First-principles data

thermal ALD of Ru on Ru(0001) from RuOF4, then H2O, doses: 10 Pa for 2 s then 100 Pa for 10 s, with 5 s purges / a mean-field microkinetic model on r2SCAN+rVV10//rev-vdW-DF2 (worse than guessing on published processes) (remark: this model missed its lab check; no growth of Ru, with solid RuO2 favoured; that may be false, as this functional puts deposition too far uphill) / net Ru deposition per ALD cycle at 100 °C 0.00 atoms/nm² / net Ru deposition per ALD cycle at 200 °C 0.00 atoms/nm² / net Ru deposition per ALD cycle at 300 °C 0.00 atoms/nm² / net Ru deposition per ALD cycle at 400 °C 0.00 atoms/nm²